{"formula": "Ni2Ge(001)/VP(10-10) interface", "xc": "r2SCAN+rVV10", "ideal work of separation [J m-2]": 3.54, "minimum distance across the interface d_min [Å]": 2.10, "contact potential difference [eV]": -0.16}
{"formula": "PrMg(111)/Pm(0001) interface", "xc": "r2SCAN+rVV10", "ideal work of separation [J m-2]": 1.84, "minimum distance across the interface d_min [Å]": 3.09, "contact potential difference [eV]": -0.87}
{"formula": "RbLaSe2(0001)/BaSi2O5(100) interface", "xc": "r2SCAN+rVV10", "ideal work of separation [J m-2]": 0.89, "minimum distance across the interface d_min [Å]": 2.82, "interface dipole potential step ΔV [eV]": -1.07}
{"formula": "Fe(111)/hexagonal MoTe2(0001) interface", "xc": "r2SCAN+rVV10", "remark": "this method failed a lab check: work of separation", "ideal work of separation [J m-2]": 1.21}
{"formula": "P63/mcm Zr5Ge3(0001) on I4/mmm MoSi2(110)", "xc": "r2SCAN+rVV10", "ideal work of separation [J m-2]": 3.21, "minimum distance across the interface d_min [Å]": 2.35, "contact potential difference [eV]": -1.32}
{"formula": "interface between CuZn(110) and TiSi2(001) (C54 structure)", "xc": "r2SCAN+rVV10", "ideal work of separation [J m-2]": 2.82, "effective work of adhesion min(W_sep, 2γ_metal) [J m-2]": 2.82, "Young contact angle θ_Y [deg]": 42, "interfacial separation [Å]": 2.11}
{"formula": "LaPb3(100)/Ba2HfS4(001) interface", "xc": "r2SCAN+rVV10", "remark": "this method failed a lab check: work of separation", "ideal work of separation [J m-2]": 1.11}
{"formula": "Fd-3m Ge(111) on Pnma YF3(101)", "xc": "r2SCAN+rVV10", "ideal work of separation [J m-2]": 0.52, "minimum distance across the interface d_min [Å]": 1.91, "interface dipole potential step ΔV [eV]": 0.67}
{"formula": "BaMg2As2(0001)/hexagonal GaN(11-20) interface", "xc": "r2SCAN+rVV10", "ideal work of separation [J m-2]": 1.57, "minimum distance across the interface d_min [Å]": 2.00, "interface dipole potential step ΔV [eV]": -1.60}
{"formula": "P21/c La2SiO5(010) on R-3m AgScO2(01-12)", "xc": "r2SCAN+rVV10", "ideal work of separation [J m-2]": 1.21, "minimum distance across the interface d_min [Å]": 2.14, "interface dipole potential step ΔV [eV]": -0.56}
{"formula": "FePd(001)/Hf2Si(101) interface", "xc": "r2SCAN+rVV10", "ideal work of separation [J m-2]": 4.09, "minimum distance across the interface d_min [Å]": 2.38, "contact potential difference [eV]": 1.18}
{"formula": "LaOF(100)/cubic Pr2O3(110) interface", "xc": "r2SCAN+rVV10", "ideal work of separation [J m-2]": 2.21, "minimum distance across the interface d_min [Å]": 2.31, "interface dipole potential step ΔV [eV]": 0.19}